Calculated properties

PBEsol gives a neutral Vac(O) center (site 2 of 6) in O9Pb3Ti2Zr (Pmm2, No. 25) (vs. pure elements, 30 atoms/cell) (remark: doubtful: it includes the strain energy of another functional's geometry) a ΔE_f of 4.77 eV.
PBE gives the (11-20) surface of ScGaAlN3 (P3m1) (9.7 Å film) (remark: doubtful: it includes the strain energy of another functional's geometry) a γ_surf of 1.46 J/m².
GLLB-SC predicts that ordered Sn0.5Si0.5SSe (C2, No. 5) has a directionally averaged hole effective mass (harmonic mean) of 0.728 m₀.
r2SCAN+rVV10 predicts that Pt2Se6Sn (R-3, No. 148) (remark: doubtful: it includes the strain energy of another functional's geometry) has an E_f of -0.45 eV/atom.
HSE06@PBE predicts that the (100) surface of ordered Na0.5Li0.5C (Imm2, No. 44) (8.1 Å slab) has a calculated direct gap E_g,dir of 4.844 eV.
PBEsol gives a Nb(Ta) center (3-fold site) in HTaV (Cm, No. 8) (dopant: Nb, 25%) an electronic density of states near the Fermi level (within about 0.4 eV) of 0.623 states/eV per atom.
r2SCAN gives monoclinic GaInO3 (C2/m, No. 12) an E_f of -1.97 eV/atom.
PBEsol gives the (110) surface of alpha-tungsten diphosphide (11.6 Å slab) an electronic density of states near the Fermi level (within about 0.2 eV) of 0.468 states/eV per atom.
SevenNet-l3i5 (machine-learned potential) predicts that Mo2O12TeW (P4, No. 75) has an atomic volume of 13.8 Å³ per atom.
PET-OMat-S+D3(BJ) (machine-learned potential) gives an atomically thin sheet of 3R-gallium selenide (layer count 1) an energy of cleavage of 0.30 J/m².
r2SCAN gives ordered Sn0.5Si0.25Ge0.25O2 (Pmmm, No. 47) (remark: doubtful: the cell and its end members may not have kept one structure) an enthalpy of mixing ΔH_mix from the Pmmm end members SnGeO4 and SnSiO4 of -1.906 meV/atom.
PBEsol gives a Nb(Ti) center in CTaTi (Imma, No. 74) (sublattice concentration 1/8) (remark: doubtful: the average over energy may be far from the value at the Fermi level itself, and can even change the other way) an electronic density of states near the Fermi level (within about 0.4 eV) of 0.588 states/eV per atom.